DFT results

At the MACE-MPA-0 (machine-learned potential) level, Hf3SnO8 (P-43m) shows a formation energy per atom of -3.18 eV atom⁻¹.

According to DFT (r2SCAN), Co₆FeGa₃ (No. 11) has a formation energy per atom of -0.17 eV atom⁻¹.

At the hybrid DFT (HSE06) level, Cu₅Pd₂Rh (No. 139) (remark: doubtful: it includes the strain energy of another functional's geometry) shows a formation energy per atom of -0.07 eV atom⁻¹.

According to rMS-RPBEl, Cu6Ag4ZnCd (Amm2) (remark: doubtful: it includes the strain energy of another functional's geometry) has a formation energy per atom of 0.07 eV atom⁻¹.

According to MACE-MPA-0 (machine-learned potential), SrSiO3 (Pna21) has a formation energy per atom of -3.13 eV atom⁻¹. When SrSiO3 (C2/c) is measured, the formation enthalpy is -1633.9 kJ/mol (298 K).

According to DFT (r2SCAN), a nanosheet of Co₂NiTe₆ (No. 162) (layer number N = 1) (remark: doubtful: it includes the strain energy of another functional's geometry) has a formation energy per atom of -0.12 eV atom⁻¹.

According to MACE-MPA-0 (machine-learned potential), NNbO₃Zr (No. 4) has a formation energy per atom of -2.59 eV atom⁻¹.

At the r2SCAN+D3(BJ)-ATM level, LaPS (Pnma) shows a formation energy per atom of -1.97 eV atom⁻¹.